Computed values

Formula; Case; Functional; Remark; Stable charge state across the a-InGaZnO4 band gap [e]
substitutional Ge on an Ga site near the amorphous SiO2/amorphous InGaZnO4 interface; 2.5 Å into the amorphous InGaZnO4 from interface 1; hybrid DFT (HSE06); "one site in one model; shallow levels aren't counted"; 1
oxygen vacancy (V_O) close to the interface between amorphous Al2O3 and amorphous InGaZnO4; 0.4 Å into the amorphous Al2O3 from interface 2; DFT (r2SCAN); "one site in one model; shallow levels aren't counted; includes a wider rearrangement of the stack; a lower structure may be missing"; 2
substitutional Sn on an Ga site near the amorphous HfO2/amorphous InGaZnO4 interface; 3.3 Å into the amorphous InGaZnO4 from interface 1, at a site bonded to 4 O; DFT (r2SCAN); "one site in one model; shallow levels aren't counted; includes a wider rearrangement of the stack"; 1